Simulation summary

PBEsol on HSE06 geometries run on rutile tin dioxide, substitutional Mn impurity at the Sn site (Mn_Sn), charge -1, spin 2, about C2h symmetry, nucleus: Mn with 6 O at 1.95 to 2.12 Å, part of the defect and with the most spin (remark: transition-metal guests' couplings missed their lab check; the orbital term is left out, and may be large) finished: isotropic ⁵⁵Mn hyperfine coupling a = -124 MHz, axial ⁵⁵Mn hyperfine coupling b (A∥ = a + 2b) = -25.6 MHz